At the r²SCAN + SOC level, Ag2PbCdCl6 (R-3) shows a valence spin splitting of 0.00 meV, a valence spin splitting coefficient α of 0.00 eV Å, a conduction spin splitting of 0.00 meV and a conduction spin splitting coefficient α of 0.00 eV Å.
According to r²SCAN+rVV10, Tl2Ag2TiS4 (#132) has a volume of 24.7 Å³/atom.
According to r²SCAN+rVV10, CsGaHfCl6 (#163) has an electron mass (in the ab plane) of 12 m_e and an electron mass (along c) of 26 m_e.
At the r²SCAN+rVV10 level, LiScGeS3 (#11) shows an electron mass (along b) of 0.38 m_e, an electron mass (at 10° from a) of 3.7 m_e and an electron mass (at 10° from the normal to the ab plane) of 33 m_e.
At the DFT (r2SCAN) level, Ca3Mg7Ag4 (#12) shows a formation energy of -0.20 eV/atom.
At the r²SCAN+U+rVV10 level, RbLiMnBr4 (#11) shows an electron density of states mass of 0.51 m_e, an effective density of conduction states at 300 K of 9e+18 per cm³, a distance to the next conduction band of its spin of 0.16 eV, a hole mass of 1.6 m_e, a hole density of states mass of 3.8 m_e and an effective density of valence states at 300 K of 1.9e+20 per cm³.
According to hybrid DFT (HSE06), Y2AgCuO4 (#187) has a calculated band gap of 3.41 eV.
According to DFT (r2SCAN), Y3Co (#62) has a states at the Fermi level of 0.98 per eV per atom.
At the DFT (r2SCAN) level, OsGa3 (#136) shows a volume of 17.8 Å³/atom.
At the r²SCAN shifted to the HSE06 gap level, Ba3Sc2O5Te (P4/mmm) shows a refractive index at long wavelengths of 2.20, an electronic permittivity of 4.83, a refractive index at 589 nm of 2.29, a birefringence at long wavelengths of 0.049, a birefringence at 589 nm of 0.058 and an onset of direct absorption at 1 per μm of 3.04 eV.
At the DFT (r2SCAN) level, Sc6As2PSe3 (#12) shows a states at the Fermi level of 0.39 per eV per atom.
According to DFT (r2SCAN), SrNi2Rh3 (#191) has a mean Bader basin volume (Sr) of 16.5 Å³, a mean Bader basin volume (Ni) of 12.6 Å³ and a mean Bader basin volume (Rh) of 18.2 Å³.